Ta2VN5 (Pm) by DFT (r2SCAN) -> mass density 9.31 g cm⁻³, energy relative to the most stable decomposition products 123 meV per atom, cohesion energy 6.63 eV/atom, DOS(EF) 0.25 per eV per atom
Sb3Te5 (Cm) by r²SCAN+rVV10 -> mass density 6.35 g cm⁻³, energy relative to the most stable decomposition products 11 meV per atom, cohesion energy 2.72 eV/atom, DOS(EF) 0.13 per eV per atom
CoSn2O6 (P-1) by r²SCAN+U+rVV10 -> mass density 6.34 g cm⁻³, energy relative to the most stable decomposition products 82 meV per atom
CoThCl6 (C2/c) by r²SCAN+U+rVV10 -> mass density 4.19 g cm⁻³, energy relative to the most stable decomposition products 24 meV per atom
CoZn2Si (P42/mnm) by DFT (r2SCAN) -> mass density 6.20 g cm⁻³, energy relative to the most stable decomposition products 193 meV per atom, cohesion energy 3.13 eV/atom, DOS(EF) 0.07 per eV per atom
BaSm2Mn2Sb4 (I-42d) by DFT (r2SCAN) -> mass density 6.36 g cm⁻³, energy relative to the most stable decomposition products 273 meV per atom
Be4AlO4N (Imm2) by DFT (r2SCAN) -> mass density 3.08 g cm⁻³, energy relative to the most stable decomposition products 112 meV per atom, cohesion energy 6.09 eV/atom
In2Sn2O5 (C2/c) by r²SCAN+rVV10 -> mass density 6.28 g cm⁻³, energy relative to the most stable decomposition products 60 meV per atom, cohesion energy 4.59 eV/atom